diamond cubic Si (space group Fd-3m), vacancy of Si next to a vacancy of Si, in its lowest form at each charge by HSE (remark: the spin is unsure; a charge isn't stable at this strain) → ε(+1/0) − E<sub>VBM</sub> at -2% (001) biaxial strain, lowest-energy orientation -0.032 eV